First-principles data

## rocksalt OZn (Fm-3m), silicon interstitial
the study of a defect (r2SCAN, against HSE06's band edges) results
ΔHf of the defect at EF = E_VBM + Eg/2 in its most favorable growth limit: 1.52 eV
formation energy of the interstitial with the Fermi level at midgap, referenced to the pure element: -2.05 eV

## CaGe2 (P-3m1)
r2SCAN+rVV10 results
magnetic moment: 0.0 Bohr magnetons per atom

## BeP2 (C2/c)
G0W0 from r2SCAN results
calculated min. direct gap (G0W0, incl. SOC): 1.89 eV
smallest vertical gap minus band gap by single-shot GW including spin-orbit effects: 0.10 eV

## Mo2OsTa3 (P-3m1), slab: large
RPBE results
E_ads of CO (RPBE): -1.777 eV

## Ge4(CO3)Br6·H2O (P2_1/m), (001) slab
HSE06, with the vacuum from r2SCAN+rVV10 results
hybrid-functional (HSE06) electron affinity at the most stable facet: 3.02 eV

## CuHf2Re (Fm-3m), (111) slab
r2SCAN results
surface energy per unit area: 2.1 J/m2

## N5Sc4Zr (I4/m)
r2SCAN results
atomic volume: 11 Å^3/atom

## In5PtTb (P4/mmm)
r2SCAN+rVV10 results
ρ: 9.60 g/cm3
formation energy with respect to competing phases: 23 meV per atom
density of states at the Fermi level: 0.38 per eV per atom

## AlGeTe3 (P-31m)
r2SCAN+rVV10 results
E_exf per unit area: 17.0 meV/Å²

## Ba2ClCuO2 (R-3m)
HSE06 results
calculated minimum direct energy gap: 3.89 eV

## BaIn6Sn (P4/mmm)
r2SCAN results
atomic volume: 30 Å^3/atom

## CuInTe2 (I-42d)
HSE06+D3 results
formation energy: -0.3 eV/atom
lab value: formation enthalpy -107.1 kJ/mol, or -0.2775 eV/atom